reaction Cu(hfac)2(g) + 8 HCHO(g) → Cu(s) + 3 C2H2(g) + 12 CO(g) + 12 HF(g), hfac: hexafluoroacetylacetonate; rev-vdW-DF2 (remark: this method missed its lab check, putting depositions too far uphill); electronic energy change of the reaction, ΔE 7.29 eV; Gibbs free energy of reaction at 200 °C and 1 bar partial pressure of each gas -6.93 eV; Gibbs free energy of reaction at 300 °C and 1 bar partial pressure of each gas -9.68 eV; Gibbs free energy of reaction at 400 °C and 1 bar partial pressure of each gas -12.42 eV
reaction 6 W(s) + chd(g) → 6 WC(s) + 4 H2(g), chd: 1,3-cyclohexadiene; r2SCAN+rVV10//rev-vdW-DF2 (remark: not checked against measurements); electronic energy change of the reaction, ΔE -2.88 eV; Gibbs free energy of reaction at 200 °C and 1 bar partial pressure of each gas -5.15 eV; Gibbs free energy of reaction at 300 °C and 1 bar partial pressure of each gas -5.43 eV; Gibbs free energy of reaction at 400 °C and 1 bar partial pressure of each gas -5.71 eV
the reaction 2 Ni(acac)2(g) + 7 Al(CH3)3(g) → Ni2Al3(s) + 4 Al(acac)(CH3)2(g) + 13/4 C2H4(g) + 13/2 CH4(g), acac: acetylacetonate; rev-vdW-DF2 (remark: this method missed its lab check, putting depositions too far uphill); electronic energy change of the reaction, ΔE -13.14 eV; Gibbs free energy of reaction at 200 °C and 1 bar partial pressure of each gas -14.45 eV; Gibbs free energy of reaction at 300 °C and 1 bar partial pressure of each gas -14.75 eV; Gibbs free energy of reaction at 400 °C and 1 bar partial pressure of each gas -15.03 eV
reaction Ti(CH3)Cl3(g) + 2 SiHCl3(g) + 4 H2(g) → TiSi2(s) + CH4(g) + 9 HCl(g); RPBE//rev-vdW-DF2 (remark: this method missed its lab check, putting depositions too far uphill); electronic energy change of the reaction, ΔE 5.54 eV; Gibbs free energy of reaction at 200 °C and 1 bar partial pressure of each gas 3.77 eV; Gibbs free energy of reaction at 300 °C and 1 bar partial pressure of each gas 3.38 eV; Gibbs free energy of reaction at 400 °C and 1 bar partial pressure of each gas 3.00 eV
reaction NiCp2(g) + H2(g) → Ni(s) + 2 CpH(g); RPBE//rev-vdW-DF2 (remark: this method missed its lab check, putting depositions too far uphill); electronic energy change of the reaction, ΔE -0.95 eV; Gibbs free energy of reaction at 200 °C and 1 bar partial pressure of each gas -0.93 eV; Gibbs free energy of reaction at 300 °C and 1 bar partial pressure of each gas -0.96 eV; Gibbs free energy of reaction at 400 °C and 1 bar partial pressure of each gas -0.97 eV
reaction 3 Ni(EtCp)2(g) + 11/2 AlCl3(g) → Ni3Al(s) + 9/2 AlCl(g) + 21 C2H2(g) + 12 HCl(g); rev-vdW-DF2 (remark: this method missed its lab check, putting depositions too far uphill); electronic energy change of the reaction, ΔE 65.73 eV; Gibbs free energy of reaction at 200 °C and 1 bar partial pressure of each gas 40.99 eV; Gibbs free energy of reaction at 300 °C and 1 bar partial pressure of each gas 36.52 eV; Gibbs free energy of reaction at 400 °C and 1 bar partial pressure of each gas 32.02 eV
reaction Ni(tmeda)Cl2(g) + 11 AlH(CH3)2(g) → NiAl3(s) + 6 Al(CH3)3(g) + 2 Al(CH3)2Cl(g) + tmeda(g) + 11/2 H2(g), tmeda: tetramethylethylenediamine; r2SCAN+rVV10//rev-vdW-DF2 (remark: this method missed its lab check, putting depositions too far uphill); electronic energy change of the reaction, ΔE -8.22 eV; Gibbs free energy of reaction at 200 °C and 1 bar partial pressure of each gas -8.73 eV; Gibbs free energy of reaction at 300 °C and 1 bar partial pressure of each gas -8.87 eV; Gibbs free energy of reaction at 400 °C and 1 bar partial pressure of each gas -9.01 eV
reaction Al(CH3CH(CH2)CH3)3(g) + Ru(EtCp)2(g) → RuAl(s) + 7/4 EtCpH(g) + 3 CH3C(CH2)CH3(g) + 7/8 C2H4(g), EtCpH: 1-ethylcyclopentadiene; r2SCAN+rVV10//rev-vdW-DF2 (remark: this method missed its lab check, putting depositions too far uphill); electronic energy change of the reaction, ΔE 1.42 eV; Gibbs free energy of reaction at 200 °C and 1 bar partial pressure of each gas -1.81 eV; Gibbs free energy of reaction at 300 °C and 1 bar partial pressure of each gas -2.42 eV; Gibbs free energy of reaction at 400 °C and 1 bar partial pressure of each gas -3.03 eV
reaction Cu(P(CH3)3)(acac)(g) + 2.806 Al(CH3)3(g) → CuAl2(s) + 0.8056 Al(acac)(CH3)2(g) + P(CH3)3(g) + 0.4861 CH2CCHCCH(g) + 7/18 CO(g) + 119/24 CH4(g), acac: acetylacetonate; optB88-vdW//rev-vdW-DF2 (remark: this method missed its lab check, putting depositions too far uphill); electronic energy change of the reaction, ΔE -2.12 eV; Gibbs free energy of reaction at 200 °C and 1 bar partial pressure of each gas -3.83 eV; Gibbs free energy of reaction at 300 °C and 1 bar partial pressure of each gas -4.17 eV; Gibbs free energy of reaction at 400 °C and 1 bar partial pressure of each gas -4.50 eV
reaction Ru(hfac)2(CO)2(g) + 3/2 CH3OH(g) → Ru(s) + 4 CF3CHO(g) + C2H4(g) + 7/2 CO(g), hfac: hexafluoroacetylacetonate; optB88-vdW//rev-vdW-DF2 (remark: this method missed its lab check, putting depositions too far uphill); electronic energy change of the reaction, ΔE 6.32 eV; Gibbs free energy of reaction at 200 °C and 1 bar partial pressure of each gas 0.64 eV; Gibbs free energy of reaction at 300 °C and 1 bar partial pressure of each gas -0.43 eV; Gibbs free energy of reaction at 400 °C and 1 bar partial pressure of each gas -1.47 eV
reaction Co(EtCp)2(g) + 14 H2O2(g) → Co(s) + 14 CO2(g) + 23 H2(g); r2SCAN+rVV10//rev-vdW-DF2 (remark: this method missed its lab check, putting depositions too far uphill); electronic energy change of the reaction, ΔE -34.59 eV; Gibbs free energy of reaction at 200 °C and 1 bar partial pressure of each gas -51.17 eV; Gibbs free energy of reaction at 300 °C and 1 bar partial pressure of each gas -53.72 eV; Gibbs free energy of reaction at 400 °C and 1 bar partial pressure of each gas -56.30 eV
the reaction MoCl5(g) + 11/2 SiHCl3(g) + H2(g) → MoSi2(s) + 7/2 SiCl4(g) + 15/2 HCl(g); rev-vdW-DF2 (remark: this method missed its lab check, putting depositions too far uphill); electronic energy change of the reaction, ΔE 1.11 eV; Gibbs free energy of reaction at 200 °C and 1 bar partial pressure of each gas -0.73 eV; Gibbs free energy of reaction at 300 °C and 1 bar partial pressure of each gas -1.10 eV; Gibbs free energy of reaction at 400 °C and 1 bar partial pressure of each gas -1.46 eV
the reaction Ir(EtCp)(chd)(g) + 3/2 O3(g) → Ir(s) + cyclo[C(CHCH3)CHCHCHCH](g) + C6H6(g) + 3/2 O2(g) + 3/2 H2O(g), chd: 1,3-cyclohexadiene; rev-vdW-DF2 (remark: this method missed its lab check, putting depositions too far uphill); electronic energy change of the reaction, ΔE -5.16 eV; Gibbs free energy of reaction at 200 °C and 1 bar partial pressure of each gas -7.19 eV; Gibbs free energy of reaction at 300 °C and 1 bar partial pressure of each gas -7.60 eV; Gibbs free energy of reaction at 400 °C and 1 bar partial pressure of each gas -8.00 eV
the reaction RuCp2(g) + 6 AlH3(N(CH3)3)(g) → RuAl6(s) + 6 N(CH3)3(g) + 5 C2H4(g) + 4 H2(g); rev-vdW-DF2 (remark: this method missed its lab check, putting depositions too far uphill); electronic energy change of the reaction, ΔE -2.28 eV; Gibbs free energy of reaction at 200 °C and 1 bar partial pressure of each gas -7.27 eV; Gibbs free energy of reaction at 300 °C and 1 bar partial pressure of each gas -8.37 eV; Gibbs free energy of reaction at 400 °C and 1 bar partial pressure of each gas -9.47 eV
the reaction Zr(CH3O)(MeCp)2(CH3)(g) + 2/3 Si3H8(g) → ZrSi2(s) + MeCpH(g) + cyclo[C(CH2)CHCHCHCH](g) + 1/2 C2H4(g) + HCHO(g) + 11/3 H2(g), MeCpH: 1-methylcyclopentadiene; rev-vdW-DF2 (remark: this method missed its lab check, putting depositions too far uphill); electronic energy change of the reaction, ΔE 4.10 eV; Gibbs free energy of reaction at 200 °C and 1 bar partial pressure of each gas 0.29 eV; Gibbs free energy of reaction at 300 °C and 1 bar partial pressure of each gas -0.40 eV; Gibbs free energy of reaction at 400 °C and 1 bar partial pressure of each gas -1.08 eV
reaction 5 Ni(CH2CHCH2)Cp(g) + 8 AlI3(g) + 5/2 H2(g) → Ni5Al3(s) + 5 AlCp(g) + 5 C2H2(g) + 12 I2(g) + 5 CH4(g); RPBE//rev-vdW-DF2 (remark: this method missed its lab check, putting depositions too far uphill); electronic energy change of the reaction, ΔE 23.59 eV; Gibbs free energy of reaction at 200 °C and 1 bar partial pressure of each gas 16.04 eV; Gibbs free energy of reaction at 300 °C and 1 bar partial pressure of each gas 14.54 eV; Gibbs free energy of reaction at 400 °C and 1 bar partial pressure of each gas 13.06 eV
overall reaction Mo(C₆H₆)₂(g) + 8 O₃(g) → Mo(s) + 12 CO₂(g) + 6 H₂(g); optB88-vdW//rev-vdW-DF2 (remark: this method missed its lab check, putting depositions too far uphill); electronic energy change of the reaction, ΔE -59.82 eV; Gibbs free energy of reaction at 200 °C and 1 bar partial pressure of each gas -66.01 eV; Gibbs free energy of reaction at 300 °C and 1 bar partial pressure of each gas -67.16 eV; Gibbs free energy of reaction at 400 °C and 1 bar partial pressure of each gas -68.33 eV
the reaction 13 Al(CH3CH(CH2)CH3)3(g) + 9 Cu(P(CH3)3)(acac)(g) → Cu9Al4(s) + 9 Al(CH3CH(CH2)CH3)2(acac)(g) + 21 CH3C(CH2)CH3(g) + 9 P(CH3)3(g) + 21/2 H2(g), acac: acetylacetonate; r2SCAN+rVV10//rev-vdW-DF2 (remark: this method missed its lab check, putting depositions too far uphill); electronic energy change of the reaction, ΔE -8.94 eV; Gibbs free energy of reaction at 200 °C and 1 bar partial pressure of each gas -29.76 eV; Gibbs free energy of reaction at 300 °C and 1 bar partial pressure of each gas -33.43 eV; Gibbs free energy of reaction at 400 °C and 1 bar partial pressure of each gas -37.09 eV
the reaction WBr5(g) + 5/2 H2O(g) → W(s) + 5/4 O2(g) + 5 HBr(g); rev-vdW-DF2 (remark: this method missed its lab check, putting depositions too far uphill); electronic energy change of the reaction, ΔE 6.98 eV; Gibbs free energy of reaction at 200 °C and 1 bar partial pressure of each gas 4.77 eV; Gibbs free energy of reaction at 300 °C and 1 bar partial pressure of each gas 4.42 eV; Gibbs free energy of reaction at 400 °C and 1 bar partial pressure of each gas 4.08 eV
reaction 6/13 ZrAl3(s) + Al(CH3)2Cl(g) → 0.5128 Al4C3(s) + 1/3 AlCl3(s) + 6/13 ZrC(s) + 3 H2(g); rev-vdW-DF2 (remark: this method missed its lab check, putting depositions too far uphill); electronic energy change of the reaction, ΔE -0.19 eV; Gibbs free energy of reaction at 200 °C and 1 bar partial pressure of each gas -1.27 eV; Gibbs free energy of reaction at 300 °C and 1 bar partial pressure of each gas -1.38 eV; Gibbs free energy of reaction at 400 °C and 1 bar partial pressure of each gas -1.51 eV
reaction TaH3Cp2(g) + Si2H6(g) → TaSi2(s) + 2 CpH(g) + 7/2 H2(g); optB88-vdW//rev-vdW-DF2 (remark: this method missed its lab check, putting depositions too far uphill); electronic energy change of the reaction, ΔE -0.40 eV; Gibbs free energy of reaction at 200 °C and 1 bar partial pressure of each gas -2.49 eV; Gibbs free energy of reaction at 300 °C and 1 bar partial pressure of each gas -2.92 eV; Gibbs free energy of reaction at 400 °C and 1 bar partial pressure of each gas -3.34 eV
reaction Ni(tmeda)Cl2(g) + 3 Al(CH3)3(g) → NiAl(s) + 2 Al(CH3)2Cl(g) + tmeda(g) + 5 CH3(g), tmeda: tetramethylethylenediamine; optB88-vdW//rev-vdW-DF2 (remark: this method missed its lab check, putting depositions too far uphill); electronic energy change of the reaction, ΔE 5.97 eV; Gibbs free energy of reaction at 200 °C and 1 bar partial pressure of each gas 2.65 eV; Gibbs free energy of reaction at 300 °C and 1 bar partial pressure of each gas 2.06 eV; Gibbs free energy of reaction at 400 °C and 1 bar partial pressure of each gas 1.48 eV
the reaction 2 HfCp2Cl2(g) + 1/2 H2(g) + 2 SiH4(g) → HfSi2(s) + HfCl4(g) + 17/2 C2H2(g) + 3 CH4(g); RPBE//rev-vdW-DF2 (remark: this method missed its lab check, putting depositions too far uphill); electronic energy change of the reaction, ΔE 14.49 eV; Gibbs free energy of reaction at 200 °C and 1 bar partial pressure of each gas 7.71 eV; Gibbs free energy of reaction at 300 °C and 1 bar partial pressure of each gas 6.35 eV; Gibbs free energy of reaction at 400 °C and 1 bar partial pressure of each gas 5.00 eV
reaction Ni(EtCp)2(g) + 1/3 Si3H8(g) → NiSi(s) + 2 cyclo[C(CHCH3)CHCHCHCH](g) + 7/3 H2(g); RPBE//rev-vdW-DF2 (remark: this method missed its lab check, putting depositions too far uphill); electronic energy change of the reaction, ΔE 0.06 eV; Gibbs free energy of reaction at 200 °C and 1 bar partial pressure of each gas -2.12 eV; Gibbs free energy of reaction at 300 °C and 1 bar partial pressure of each gas -2.50 eV; Gibbs free energy of reaction at 400 °C and 1 bar partial pressure of each gas -2.88 eV
reaction Ni(EtCp)2(g) + 2 SiH2I2(g) → NiSi2(s) + 2 cyclo[C(CHCH3)CHCHCHCH](g) + 3 H2(g) + 2 I2(g); rev-vdW-DF2 (remark: this method missed its lab check, putting depositions too far uphill); electronic energy change of the reaction, ΔE 2.70 eV; Gibbs free energy of reaction at 200 °C and 1 bar partial pressure of each gas 0.02 eV; Gibbs free energy of reaction at 300 °C and 1 bar partial pressure of each gas -0.46 eV; Gibbs free energy of reaction at 400 °C and 1 bar partial pressure of each gas -0.94 eV
reaction Ti(N(CH3)2)4(g) + SiH3N(CH3)2(g) → TiSi(s) + HN(CH3)2(g) + 4 CH3NCH2(g) + 3 H2(g); RPBE//rev-vdW-DF2 (remark: this method missed its lab check, putting depositions too far uphill); electronic energy change of the reaction, ΔE 4.12 eV; Gibbs free energy of reaction at 200 °C and 1 bar partial pressure of each gas -0.39 eV; Gibbs free energy of reaction at 300 °C and 1 bar partial pressure of each gas -1.19 eV; Gibbs free energy of reaction at 400 °C and 1 bar partial pressure of each gas -2.00 eV
the reaction 28/5 CuAl(s) + [CuCl]4(g) → 16/15 Cu9Al4(s) + 2/3 [AlCl3]2(g); r2SCAN+rVV10//rev-vdW-DF2 (remark: this method missed its lab check, putting depositions too far uphill); electronic energy change of the reaction, ΔE -6.57 eV; Gibbs free energy of reaction at 200 °C and 1 bar partial pressure of each gas -6.12 eV; Gibbs free energy of reaction at 300 °C and 1 bar partial pressure of each gas -6.03 eV; Gibbs free energy of reaction at 400 °C and 1 bar partial pressure of each gas -5.95 eV
reaction Rh(CH2CHCHCH2)Cp(g) + 15/2 H2(g) → Rh(s) + CH2CHCHCH2(g) + 5 CH4(g); rev-vdW-DF2 (remark: this method missed its lab check, putting depositions too far uphill); electronic energy change of the reaction, ΔE -6.13 eV; Gibbs free energy of reaction at 200 °C and 1 bar partial pressure of each gas -4.00 eV; Gibbs free energy of reaction at 300 °C and 1 bar partial pressure of each gas -3.80 eV; Gibbs free energy of reaction at 400 °C and 1 bar partial pressure of each gas -3.56 eV
the reaction 1/2 [CoCl2]2(g) + 5 SiH3Cl(g) → CoSi2(s) + 1/2 SiCl4(g) + 5/2 SiCl2(g) + 15/2 H2(g); r2SCAN+rVV10//rev-vdW-DF2 (remark: this method missed its lab check, putting depositions too far uphill); electronic energy change of the reaction, ΔE 0.68 eV; Gibbs free energy of reaction at 200 °C and 1 bar partial pressure of each gas -2.13 eV; Gibbs free energy of reaction at 300 °C and 1 bar partial pressure of each gas -2.64 eV; Gibbs free energy of reaction at 400 °C and 1 bar partial pressure of each gas -3.17 eV
the reaction TaI5(g) → TaI5(s); optB88-vdW//rev-vdW-DF2 (remark: this method missed its lab check, putting depositions too far uphill); electronic energy change of the reaction, ΔE -1.54 eV; Gibbs free energy of reaction at 200 °C and 1 bar partial pressure of each gas -0.59 eV; Gibbs free energy of reaction at 300 °C and 1 bar partial pressure of each gas -0.40 eV; Gibbs free energy of reaction at 400 °C and 1 bar partial pressure of each gas -0.22 eV
reaction Cu(hfac)(vtms)(g) + [AlI3]2(g) + 2 H2(g) → CuAl(s) + Al(hfac)I2(g) + vtms(g) + 4 HI(g), hfac: hexafluoroacetylacetonate, vtms: vinyltrimethylsilane, SiC5H12; optB88-vdW//rev-vdW-DF2 (remark: this method missed its lab check, putting depositions too far uphill); electronic energy change of the reaction, ΔE 2.60 eV; Gibbs free energy of reaction at 200 °C and 1 bar partial pressure of each gas 0.96 eV; Gibbs free energy of reaction at 300 °C and 1 bar partial pressure of each gas 0.65 eV; Gibbs free energy of reaction at 400 °C and 1 bar partial pressure of each gas 0.35 eV
reaction TiI4(g) + N2H4(g) → TiN(s) + 1/2 N2(g) + 4 HI(g); RPBE//rev-vdW-DF2 (remark: this method missed its lab check, putting depositions too far uphill); electronic energy change of the reaction, ΔE 0.93 eV; Gibbs free energy of reaction at 200 °C and 1 bar partial pressure of each gas -1.12 eV; Gibbs free energy of reaction at 300 °C and 1 bar partial pressure of each gas -1.42 eV; Gibbs free energy of reaction at 400 °C and 1 bar partial pressure of each gas -1.73 eV